Calculated properties

When cubic NiSb (nickel antimonide) (F-43m) is calculated with WC (remark: doubtful: it includes the strain energy of another functional's geometry), the energy difference ΔE with respect to the P63/mmc phase is 527.8 meV atom⁻¹.